r2SCAN on r2SCAN+rVV10 geometries run on bare Si(100), with buckled dimers (p(2×2)), Cl atom (in C2H6ClSi; bonded to Si) of reacted SiMe2Cl2 (split into C2H6ClSi (on Si) and Cl (on Si)), coverage 0.85 per nm² (remark: other products may be lower) finished: net Bader charge of the chlorine atom in the ground state = -0.78 e, atoms-in-molecules (AIM) charge on Cl with the core vacancy present and its charge counted = -0.02 e, extra electrons in the adsorbate's Bader volumes with the core hole relative to the ground state (overestimate of charge transfer) = 0.44
r2SCAN+rVV10 on rev-vdW-DF2 geometries run on W(110) (clean surface), ordered monolayer of the alkyne C14H26 (R-C≡CH → RCC* + ½ H2, R = dodecyl) (remark: not checked against measurements; a small difference, which magnifies errors) finished: ΔE per added molecule (3.54 → 4.04 molecules/nm², ΔE < 0 favorable) = -3.8 eV, ΔE per added molecule (4.04 → 4.72 molecules/nm², ΔE < 0 favorable) = -4.7 eV
r2SCAN+rVV10 run on one Cs atom on a free-standing pristine WSe2 monolayer with the trigonal prismatic 1H structure, at the relaxed adatom position finished: Bader charge on the Cs atom = 0.89 e, shortest Cs–Se interatomic distance = 3.51 angstrom
RPBE run on Ag at the Σ13 (320)[001] symmetric tilt grain boundary in fcc Cu, one solute atom per 0.69 nm² (remark: the same calculation in r2SCAN missed its lab check) finished: min E_seg vs. substitutional solute in bulk Cu (E_seg < 0: segregation favored) = -0.56 eV
r2SCAN+rVV10 run on α-cristobalite SiO2(101) with 4.9 single silanols per nm², after replacing 0.6 OH per nm² by Cl, 1.63 nm² cell finished: mean net atomic charge (Bader) of added Cl with 1 Si neighbors = -0.79 e, average Cl–Si bond length of added Cl bonded to 1 Si = 2.044 angstrom
r2SCAN+rVV10 run on a free-standing (010) film of 6 cation layers cut from antipolar orthorhombic (Pbca) ZrO2, indexed on a 10.1 × 5.3 × 5.1 Å cell, at -3% biaxial strain, bare (remark: not checked against measurements) finished: mean interplanar spacing of cation planes 1 and 2 over both film surfaces, indexed from each surface inwards = 2.738 angstrom, mean interplanar spacing of cation planes 2 and 3 over both film surfaces, indexed from each surface inwards = 2.702 angstrom, mean interplanar spacing of cation planes 3 and 4 over both film surfaces, indexed from each surface inwards = 2.684 angstrom
rev-vdW-DF2 run on 1H-TaS2 monolayer, free-standing, with one top-side S point vacancy and one Ni atom (remark: not checked against measurements) finished: penetration barrier from above, relative to the landing site = 1.85 eV, bottom-to-top penetration barrier (E_b) from the as-landed adsorbed state = 2.11 eV, through-sheet diffusion barrier from the deepest site = 2.11 eV
ωB97M-V//ωB97X-D3(BJ) run on post-reaction complex of the ligand exchange SiH2Cl2 + AlI3 → SiH2ClI + AlClI2 in the gas phase, spin multiplicity 1 (remark: not checked against measurements) finished: enthalpy change from the free reactants at 298 K = -34.3 kJ/mol
r2SCAN + Boltzmann transport with a constant mean free path run on PbLi3 (Fm-3m), geometry optimized at the r²SCAN level (remark: this method missed its lab check) finished: 295 K Hall concentration (unsigned, from the mean Hall coefficient) = 2.54 ×10²² cm⁻³, Hall mobility per nm of mean free path at 295 K = 1.92 cm² V⁻¹ s⁻¹
HSE06 on r2SCAN+rVV10 geometries run on m-phase HfO2 (P21/c) containing yttrium at 6.25% and tantalum at 6.25% of all cations, polar-phase (001) in-plane lattice, ε_∥ = -2%, this phase in its lowest-energy epitaxial orientation, single quasirandom Hf28Y2Ta2O64 supercell (remark: not checked against measurements) finished: calculated VBM–CBM gap (counting any defect levels) = 5.34 eV
hybrid DFT (HSE06) run on SiO2/relaxed Si0.25Ge0.75(001), Si atom (bonded to 2 O at 1.62 to 1.65 Å, 1 Si at 2.37 Å and 1 Ge at 2.46 Å; 1.0 Å into the Si0.25Ge0.75 from the interface) in a stack (remark: one small model of the interface; the alloy is an ordered stand-in) finished: silicon partial atomic charge (IAO scheme, ground state) = 1.08 e
r2SCAN+rVV10 run on clean NiAl(110) surface after uptake of 13.0 I atoms/nm², cell area 0.92 nm² (remark: a rebuilt layer, which a real surface needn't reach) finished: mean QTAIM (Bader) atomic charge in the starting surface, surface Al subsequently bonded to 1 added I = 1.51 e, final-state mean Bader charge of surface aluminum bonded to 1 added I = 1.69 e, average initial length of the Al–Ni back bonds left unbroken by the modification, for surface Al atoms that bond to 1 added I = 2.513 angstrom, ⟨d(Al–Ni)⟩ of the intact back bonds after modification for surface Al bonded to 1 of the added I atoms = 2.470 angstrom
DLPNO-CCSD(T)/CBS//B3LYP-D4 plus ωB97M-V/SMD solvation run on aqueous cleavage of the Si-Si bond of SiH(NH2)2-SiH3 (a cluster model of silicon-rich nitride) by HF2⁻, extra explicit waters: 3, etchant: 1 M, mechanism: associative (remark: this method missed its lab check; probably overstates the barrier, as another protonated group would leave first) finished: largest free energy barrier at 25 °C measured from the reactants or any preceding minimum = 65.6 kJ/mol, lg(k/s⁻¹) per bond from Eyring theory at 25 °C and c(etchant) = 1 mol/L = 1.3
binary-encounter-Bethe (BEB) theory on Hartree-Fock orbitals with an ωB97M-V threshold run on gaseous SiF2(OiPr), name: difluoro(isopropoxo)silicon (remark: not checked against measurements) finished: total EI cross section (10 eV) = 0.0765 Å², total EI cross section (12 eV) = 0.243 Å², total EI cross section (15 eV) = 0.748 Å², total EI cross section (20 eV) = 2.86 Å², total EI cross section (30 eV) = 7.07 Å², total EI cross section (50 eV) = 11.2 Å²
DFT (r2SCAN) run on La-substituted m-phase ZrO2 (P21/c) with a La cation fraction of 6.25% and a compensating O-vacancy fraction of 1.56%, polar-phase (111) in-plane lattice, ε_∥ = +2%, this phase in its lowest-energy epitaxial orientation, single quasirandom Zr30La2O63 supercell (remark: not checked against measurements) finished: shortest pseudocubic lattice parameter = 5.028 angstrom, intermediate pseudo-cubic cell parameter = 5.190 angstrom, longest edge of the pseudocubic cell = 5.372 angstrom
transition-state theory on ωB97M-V//PBE0-D3(BJ) run on the gas-phase reaction Ru(thd)2(CO)2 + NH3 → Ru(NH2)(thd)(CO)2 + Hthd, thd: 2,2,6,6-tetramethyl-3,5-heptanedionato (remark: not checked against measurements; the saddle lies below the separated products; the barrier from the reactants' complex may be much higher) finished: log10 k_eff (s⁻¹) per molecule at 100 Pa co-reactant pressure and 200 °C = -12.8, log10 k_eff (s⁻¹) per molecule at 100 Pa co-reactant pressure and 300 °C = -10.2, log10 k_eff (s⁻¹) per molecule at 100 Pa co-reactant pressure and 400 °C = -8.3
ωB97M-V/SMD//B3LYP-D4 with no outer waters run on [La(C6H5O7)(H2O)6] in aqueous solution, tricapped trigonal prismatic, singlet, ligand bound by 3 carboxyl O, protonated at alcohol O; ligand, in any protonation state: citrate finished: IAO charge on La = 1.61 e, intrinsic atomic orbital charge on the citrate ligand = -2.21 e, mean IAO fragment charge per aquo ligand = 0.10 e, net atomic charge of the most positive H from IAO population analysis = 0.425 e
DFT (r2SCAN) run on P42/nmc-phase HfO2 whose cation sites are 3.12% Ca and whose O sites are 1.56% vacant, the vacancies compensating the dopant, polar-phase (001) in-plane lattice, ε_∥ = -2%, this phase in its lowest-energy epitaxial orientation, single quasirandom Hf31CaO63 supercell (remark: not checked against measurements) finished: orientationally averaged ε_∞ = 4.71
transition-state theory on r2SCAN+rVV10 run on bare TiN(100) surface, bis(ethylbenzene)molybdenum adsorbed on a full inhibitor layer of pyridine (bound by pyridine → C5H4N* + ½ H2; 4.5 per nm²), less one molecule per cell,, supercell area 1.78 nm², p_gas = 10 Pa (remark: not checked against measurements; a structure isn't fully relaxed; with estimated vibrations) finished: log₁₀ of the equilibrium fractional surface coverage of the undissociated molecule at 250 °C, reactions excluded = -9.0
r2SCAN+rVV10 run on hydroxylated anatase TiO2(001) surface (4.7 terminal OH/nm²), C atom (in C11H24HfN3; bonded to H, 2 C and Hf; one of 5 alike) of reacted HfCp(NMe2)3 (turned into C11H24HfN3 (with H from the slab, on O)), θ = 0.78 nm⁻² (remark: the real surface's full reconstruction is left out; other products may be lower) finished: d(C–H) = 1.08 angstrom, smallest bonded C–C distance = 1.41 angstrom, longest C–C bond length = 1.42 angstrom, d(C–Hf) = 2.49 angstrom, z coordinate relative to the highest non-hydrogen atom of the slab without adsorbate = 3.4 angstrom
r2SCAN with spin–orbit coupling + Boltzmann transport with a constant mean free path run on orthorhombic RuZrP, structure optimized with r2SCAN, axes chosen so that c > a > b (remark: the same calculation in r2SCAN missed its lab check) finished: 295 K Hall concentration (unsigned, from the mean Hall coefficient) = 25.1 ×10²² cm⁻³, Hall mobility per nm of mean free path at 295 K = 0.141 cm² V⁻¹ s⁻¹
DFT (PBEsol) run on Y,Ge-codoped t-Hf0.5Zr0.5O2 (P42/nmc) with 12.5% Y and 6.25% Ge on the cation sublattice and 3.12% of O sites vacant for charge compensation, relaxed lattice parameters and positions (zero stress), one Hf13Zr13Y4Ge2O62 SQS, no configurational averaging (remark: the same calculation in r2SCAN+rVV10 missed its lab check) finished: direction-averaged clamped-strain static permittivity = 37.0, lowest eigenvalue of the clamped static dielectric tensor = 33.5, ε_2^S (static, ε_1^S ≤ ε_2^S ≤ ε_3^S, principal values) = 36.5, largest principal static dielectric constant at fixed strain = 41.1
rev-vdW-DF2 run on otherwise H-covered Ge(110), band of the antisymmetric P-H stretch of PH2 bonded to Ge (one mode per cell) at the reacting site after the step PH3(g) → PH2* + H* (at two bonded surface atoms (bare Ge and bare Ge)), 1.4 nm² cell (remark: the product may have lower forms) finished: average interatomic distance in the bonds that stretch = 1.431 angstrom
PBE0-D3(BJ)//ωB97X-D3(BJ) run on gas-phase dissociation Ta(NEtMe)2 → Ta(NEtMe) + NEtMe (remark: not checked against measurements) finished: 0 K bond dissociation energy = 3.89 eV